RPBE-D3//r2SCAN+rVV10 run on HI on the bare p(2×2)-reconstructed Ge(100) surface with buckled dimers, coverage 0.78 per nm², reacted: split into I (on Ge) and H (on Ge), 1 I-H bond opened (remark: the same calculation in r2SCAN+rVV10 missed its lab check) finished: reactive adsorption energy from the gas (negative if exothermic) = -1.88 eV
rev-vdW-DF2//r2SCAN+rVV10 run on H2S adsorbed on OH-terminated amorphous InGaZnO4 (6.9 OH nm⁻²), coverage 0.86 per nm², reacted: split into SH (on Zn) and H (on O), 1 S-H bond opened (remark: not checked against measurements; one small patch, and a learned potential made the glass; the surface is metastable, as it has a lower form; other products may be lower) finished: reactive adsorption energy from the gas (negative if exothermic) = -1.07 eV
ωB97M-V//r2SCAN+rVV10 run on H2O/a-Al2O3, clean amorphous surface, coverage 0.90 per nm², reacted: split into OH (on Al) and H (on O), 1 O-H bond opened (remark: not checked against measurements; one small patch, and a learned potential made the glass; other products may be lower) finished: reactive adsorption energy from the gas (negative if exothermic) = -2.10 eV
r2SCAN+rVV10 run on F2 adsorbed on the hydroxylated anatase TiO2 (001) surface (4.7 terminal OH nm⁻²), coverage 0.78 per nm², reacted: split into 2 × F (on Ti), 1 F-F bond opened (remark: not checked against measurements; the real surface's reconstruction is left out; other products may be lower) finished: reactive adsorption energy from the gas (negative if exothermic) = -2.27 eV
r2SCAN+rVV10 run on MeSH adsorbed on bare RuO2(110), coverage 0.85 per nm², reacted: split into CH3S (on Ru) and H (on O), 1 S-H bond opened (remark: this method missed its lab check; the slab's magnetism is unchecked; the slab's magnetism is probably much exaggerated; other products may be lower) finished: reactive adsorption energy from the gas (negative if exothermic) = -2.34 eV
RPBE-D3//r2SCAN+rVV10 run on HBr on the GaN(0001) surface with 3/4 ML OH and 1/4 ML H2O on the top Ga atoms, coverage 0.95 per nm², reacted: split into Br (unbound) and H (on O), 1 Br-H bond opened (remark: not checked against measurements; the slab has an unscreened polarization field; the surface is metastable, as it has a lower form; other products may be lower) finished: reactive adsorption energy from the gas (negative if exothermic) = -0.83 eV
rev-vdW-DF2//r2SCAN+rVV10 run on CO2 adsorbed on OH-terminated amorphous HfO2 (6.7 OH nm⁻²), coverage 0.84 per nm², reacted: CHO3 (with OH from the surface, on Hf) (remark: not checked against measurements; one small patch, and a learned potential made the glass; other products may be lower) finished: reactive adsorption energy from the gas (negative if exothermic) = -0.45 eV
rev-vdW-DF2 run on SiHCl3 adsorbed on Ru(0001)-(2×2)-O with 0.25 ML O in hcp hollows, coverage 0.99 per nm², reacted: split into SiCl2 (on O and Ru), H (on Ru) and Cl (on Ru), 1 Si-H and 1 Si-Cl bonds opened (remark: not checked against measurements) finished: reactive adsorption energy from the gas (negative if exothermic) = -2.68 eV
HSE06-D3//r2SCAN+rVV10 run on atomic H adsorbed on α-cristobalite SiO2(101) with 2.4 OSiMe3 and 2.4 OH per nm², coverage 0.61 per nm², reacted: CH4 (with CH3 from the surface, unbound) (remark: not checked against measurements; one of several forms of this termination; other products may be lower) finished: reactive adsorption energy from the gas (negative if exothermic) = -1.08 eV
rev-vdW-DF2//r2SCAN+rVV10 run on atomic N adsorbed on hydroxylated rutile SnO2(110), with 4.7 terminal OH and 4.7 bridging OH per nm², coverage 0.78 per nm², reacted: NO (with O from the surface, on Sn) (remark: not checked against measurements; depends on the slab's thickness; other products may be lower) finished: reactive adsorption energy from the gas (negative if exothermic) = -2.06 eV
rev-vdW-DF2//r2SCAN+rVV10 run on Sn(NMe2)4 adsorbed on Si0.5Ge0.5(100), with OH on each dimer's Si and H on its Ge, on alternate sides of the row, coverage 0.82 per nm², reacted: SnC8H26N4 (with H2 from the surface, on Ge) (remark: not checked against measurements; one random arrangement of the alloy; other products may be lower) finished: reactive adsorption energy from the gas (negative if exothermic) = -2.15 eV
vdW-DF2 run on Ga(CH3)3 adsorbed on the clean NiAl(110) surface, coverage 1.08 per nm², reacted: split into GaC2H6 (on Ni) and CH3 (on Al and Ni), 1 Ga-C bond opened (remark: the same calculation in r2SCAN+rVV10 missed its lab check) finished: reactive adsorption energy from the gas (negative if exothermic) = -0.59 eV